Calculations on a neutral V_H center in BaC2O4·2H2O in P2_1/c, no. 14 (Wyckoff 4e, x = 0.46, y = 0.24, z = 0.47, hydrogen-rich growth conditions) with r2SCAN+rVV10 yield a defect formation energy of 3.02 eV.
Calculations on Bi4Ru2O11 in P-1, no. 2 with r²SCAN yield a NN Ru–O separation of 1.86 angstrom and a NN Bi–O separation of 2.10 angstrom.
Calculations on a (110)-oriented surface of perovskite CuSeO3 (top layer O, then Se, O, O and 2 Cu, from the bulk band edges) with HSE06 yield an ionization energy of 7.64 eV.
Calculations on the (010) surface of BaCaGaF7 in P2/c (ending in half a plane of F over 2 F, from the bulk band edges) with HSE06 yield a CBM depth below vacuum of 1.67 eV.
Calculations on a (010)-oriented surface of Ba6Ga2O in P2_1/c, no. 14 (top layer Ba, then Ba and Ga) with r²SCAN yield a γ_surf of 0.35 J/m2.
With r²SCAN, we obtain for the (11-20) surface of Y3Mg3RhPtCu in P-6 (ending in Mg over 2 Y) a work function of 3.11 eV.
Calculations on a Mg_Li center in LiNbCl6 in R-3, no. 148 (growth conditions giving the lowest defect formation energy) with r2SCAN+rVV10 with HSE06 band edges (remark: further charges may be stable; The perfect crystal gains by a distortion that a defect or a carrier set off in another calculation, so it is probably unstable at 0 K, and these numbers are for the undistorted form) yield a formation energy (charge +1, Fermi level at VBM) of -2.27 eV and a formation energy (charge 0, Fermi level at VBM) of 0.35 eV.
Calculations on a (101)-oriented surface of MgNiIr in Imma, no. 74 (top layer a half layer of Ni, then Mg) with r²SCAN yield a vertical relaxation of surface nickel (negative towards the centre of the slab) of -0.04 angstrom.
Calculations on a (112)-oriented surface of SrGa2(P2O7)2 in P-1, no. 2 (top layer O, then a half layer of O and O) with r²SCAN yield an occupied surface-state energy relative to the VBM of 1.15 eV, an offset of the empty surface band minimum below the bulk CBM of 0.43 eV and a half the trace of the surface stress tensor (tensile positive) of 1.7 N/m.
With r2SCAN+rVV10 with HSE06 band edges, we obtain for Ni on Zn's site in ZnTe in F-43m (in the growth that favours it most) a formation energy for E_F in the middle of the band gap of 0.60 eV.
Calculations on a (001)-oriented surface of CoSi3P3 in P2_1, no. 4 (top layer P, then SiP) with r²SCAN yield an offset of the empty surface band minimum below the bulk CBM of 0.37 eV and a half the trace of the surface stress tensor (tensile positive) of 1.6 N/m.
With r²SCAN, we obtain for a (011)-oriented surface of Ti3SnO8 in Immm, no. 71 (top layer 2 O, then TiSn, from the bulk band edges) an ionization energy of 7.90 eV.
Calculations on a (110)-oriented surface of MgNb2O6 in P4_2/mnm, no. 136 (top layer 2 O, then O, from the bulk band edges) with r²SCAN yield a CBM depth below vacuum of 4.96 eV.
With r2SCAN+U, we obtain for a (01-15)-oriented surface of BaNi2V2O8 in R-3, no. 148 (top layer O, then 2 O) an occupied surface-state energy relative to the VBM of 0.15 eV, an offset of the empty surface band minimum below the bulk CBM of 0.18 eV and a half the trace of the surface stress tensor (tensile positive) of 0.3 N/m.
Calculations on a Te_Al center in LiAlTe2 in I-42d, no. 122 with HSE06 yield a charge-state transition level (2-/-) referenced to the VBM of 2.53 eV, a charge-state transition level (2-/-) under the CBM of 0.55 eV, a charge-state transition level (3-/2-) referenced to the VBM of 2.66 eV and a charge-state transition level (3-/2-) under the CBM of 0.42 eV.
With r2SCAN+rVV10, we obtain for a (101)-oriented surface of chalcopyrite AgGaTe2 (top layer Ag, then Te, from the bulk band edges) an ionization energy of 5.02 eV.
With r2SCAN+rVV10 with HSE06 band edges, we obtain for a Si_As center in Ba2SrAs4 in Fdd2, no. 43 (crystallographic site 16b, atomic coordinates (0.08, 0, 0.01)) a charge-state transition level (0/+) referenced to the VBM of 0.29 eV, a charge-state transition level (0/+) under the CBM of 0.89 eV, a charge-state transition level (-/0) referenced to the VBM of 0.75 eV and a charge-state transition level (-/0) under the CBM of 0.43 eV.
Calculations on a V_S center in SrAl2S4 in Fddd, no. 70 (32h site at (0.0, 0.25, 0.67)) with r2SCAN with HSE06 band edges (remark: further charges may be stable) yield an emission bandwidth at 300 K for electron capture by a center of charge +2 of 0.67 eV.
Calculations on a Li_Ag center in AgPO3 in P2_1/c, no. 14 (growth conditions giving the lowest defect formation energy) with r2SCAN with HSE06 band edges yield a formation energy for E_F in the middle of the band gap of 0.52 eV.
Calculations on a (010)-oriented surface of orthorhombic perovskite KNbO3 (top layer a half layer of O, then KNbO, from the bulk band edges) with HSE06 yield an ionization energy of 7.54 eV.
With r2SCAN with HSE06 band edges, we obtain for Te on Sb's site in half-Heusler ScNiSb in F-43m (in the growth that favours it most) a formation energy for E_F in the middle of the band gap of 0.23 eV.
Calculations on the (Zr_Al + V_N) complex in 2H-AlN with r²SCAN yield a charge-state transition level (2+/3+) referenced to the VBM of 0.04 eV, a charge-state transition level (+/2+) referenced to the VBM of 2.09 eV, a charge-state transition level (0/+) referenced to the VBM of 2.70 eV, a charge-state transition level (-/0) referenced to the VBM of 3.68 eV and a charge-state transition level (2-/-) referenced to the VBM of 4.35 eV.
With r2SCAN+rVV10, we obtain for a (010)-oriented surface of SnGe3Te4 in Pmn2_1, no. 31 (top layer Ge, then SnTe4) a vertical relaxation of surface germanium (negative towards the centre of the slab) of -0.45 angstrom.
Calculations on a Li_Mg center in MgSb2O4 in P4_2/mbc, no. 135 with r2SCAN with HSE06 band edges (remark: further charges may be stable) yield a number of unpaired spins in charge state 0 of 1 and a number of unpaired spins in charge state -1 of 0.00.
Calculations on S vacancy in zinc-blende ZnS in F-43m with r²SCAN yield a charge-state transition level (0/2+) referenced to the VBM of 1.17 eV, a charge-state transition level (-/0) referenced to the VBM of 2.51 eV and a charge-state transition level (2-/-) referenced to the VBM of 2.54 eV.
Calculations on a vanadium antisite on the Sc site in scheelite-type ScVO4 in I4_1/a, no. 88 with r2SCAN with HSE06 band edges yield a zero-phonon line for hole capture in charge state 0 of 2.15 eV, a Franck–Condon relaxation energy on hole trapping by the 0 charge state of 0.55 eV, an average vibrational quantum for hole capture by a center of charge 0 of 82 meV, a lower bound to the Huang-Rhys S factor for hole capture at a centre in charge state 0 of 6.7, a crossing-point barrier for nonradiative multiphonon hole capture by the center in charge state 0 of 1.16 eV and a PL peak position for radiative hole capture by the 0 charge state of 1.60 eV.
Calculations on an Al_Si center in clinoenstatite (MgSiO3) (4e site at (0.05, 0.16, 0.82), most favorable growth conditions for the defect) with r2SCAN with HSE06 band edges yield a formation energy (charge +1, Fermi level at VBM) of 2.55 eV, a formation energy (charge 0, Fermi level at VBM) of 1.86 eV and a formation energy (charge -1, Fermi level at VBM) of 3.37 eV.
With HSE06, we obtain for a (10-1)-oriented surface of Na3HoCl6 in P2_1/c, no. 14 (top layer Cl, then Cl, from the bulk band edges) (remark: 4f levels left out) a CBM depth below vacuum of 2.04 eV.
Calculations on Zn vacancy in CdZn4Se4S in Imm2 (site 4d at 0 0.2 0.02) with HSE06 (remark: further charges may be stable) yield a charge-state transition level (0/2+) referenced to the VBM of 0.43 eV, a charge-state transition level (0/2+) under the CBM of 1.87 eV, a charge-state transition level (-/0) referenced to the VBM of 0.80 eV, a charge-state transition level (-/0) under the CBM of 1.50 eV, a charge-state transition level (2-/-) referenced to the VBM of 0.83 eV and a charge-state transition level (2-/-) under the CBM of 1.47 eV.
Calculations on Al_i diffusion in α-quartz GeO2 (+3 charge state) with HSE06 (remark: this method missed its lab check) yield a diffusion barrier along [0 0 1] of 0.41 eV.
Calculations on a (100)-oriented surface of Ni4TiGeO8 in F-43m, no. 216 (top layer a half layer of Ni2O4, then Ge, from the bulk band edges) with HSE06 yield an ionization energy of 8.11 eV.
Calculations on a (001)-oriented surface of Sr2FeSbO6 in I4/m, no. 87 (top layer Sr2O2, then FeSbO4 and, on the other side, top layer FeSbO4, then Sr2O2) with r2SCAN+U yield a mean surface energy γ of 1.30 J/m2, an occupied surface-state energy relative to the VBM of 0.26 eV, an offset of the empty surface band minimum below the bulk CBM of 1.17 eV and a half the trace of the mean surface stress tensor (tensile positive) of 1.8 N/m.